With vdW-DF2, we obtain for the N_Ge defect in Si4GeC3 (P-43m, no. 215) (1-in-4 replacement) a density of electronic states g(E) within roughly 0.4 eV on either side of the Fermi level of 0.045 states/eV per atom.
With DFT-PBE, we obtain for the LaSi2TaO8 (100) surface (I-4m2, no. 119) (film 6.9 angstroms in thickness) (remark: doubtful: it includes the strain energy of another functional's geometry) a surface energy per unit area of 0.39 J m⁻².
Calculations on a sheet of In4Te2SeS (Cm) (2 layers) with rev-vdW-DF2 (remark: doubtful) yield a CBM depth below vacuum of 4.62 eV.
With DFT (r2SCAN), we obtain for O substituting for F in matlockite-type BaFCl (P4/nmm) (25% O) a total spin moment per cell of 1 μB.
When bulk GaAs (sphalerite, F-43m) is measured, the band gap is 1.43 eV (at Γ). With HSE06@PBE, we obtain for the zinc-blende gallium arsenide (110) surface (F-43m, no. 216) (film 12.1 angstroms in thickness) a calculated band gap Eg of 1.50 eV.
With SCAN, we obtain for the In2GaAs2Sb (010) surface (Imm2, no. 44) (film 6.5 angstroms in thickness) an ionization energy of 4.68 eV.
Calculations on the Ga3PAsSb (11-20) surface (P3m1, no. 156) (film 4.1 angstroms in thickness) with PBE+D3(BJ) yield a calculated minimum direct band gap of 1.772 eV.
With DFT-PBE, we obtain for the Al_Ge defect in RuGeS (Pmn2_1, no. 31) (1-in-8 replacement) a calculated width of the largest electronic gap close to EF of 0.386 eV and a calculated HOMO-LUMO gap of 0.000 eV.